First-principles data

Fe$_3$CoO$_6$ (Cm) by HSE06 => cell volume per atom 10.5 Å³/atom
MgCaS$_2$ (P6$_3$mc) by r2SCANh => cell volume per atom 23.5 Å³/atom
Hf3CoCu2Al3 (P-62m) by r²SCAN => net spin moment 0.00 Bohr magnetons per atom
D019 Ni$_3$Zr by PBE => G-modulus 71 GPa, tensile modulus 186 GPa